We ran r2SCAN ΔSCF on r2SCAN+rVV10 geometries on a C atom (in C2H5; bonded to 2 H and C, and to Ir of the surface) of reacted ZnEt2 (split into C2H5Zn (on Ir) and C2H5 (on Ir)) on Ir(111), with a quarter layer of O in fcc hollows (2×2) (coverage 0.98 per nm²) (remark: not checked against measurements; other products may be lower) and found that its core-level C 1s binding-energy shift (relative to C bonded to 2 H, C and Zn in gaseous ZnEt2, after adding the adsorbate-free surface's work function) is -1.05 eV, its initial-state part of the C 1s shift (relative to C bonded to 2 H, C and Zn in gaseous ZnEt2, after adding the adsorbate-free surface's work function) is 1.72 eV and its final-state (screening) part of the C 1s shift (relative to C bonded to 2 H, C and Zn in gaseous ZnEt2, after adding the adsorbate-free surface's work function) is -2.77 eV.
We ran r2SCAN ΔSCF on r2SCAN+rVV10 geometries on a C atom (in C8H13Pt; bonded to 3 H and Pt) of the adsorbed product of the step Pt(MeCp)Me3 → Pt(MeCp)Me2* + Me* on uncovered (110) face of molybdenum (areal coverage of 0.89 per square nanometer) (remark: not checked against measurements; the product may have lower forms; a charge-transfer final state, so the main line may lie higher) and found that its core-level C 1s binding-energy shift (relative to C bonded to 3 H and Pt in gaseous Pt(MeCp)Me3, after adding the adsorbate-free surface's work function) is -1.25 eV and its final-state (screening) part of the C 1s shift (relative to C bonded to 3 H and Pt in gaseous Pt(MeCp)Me3, after adding the adsorbate-free surface's work function) is -2.08 eV.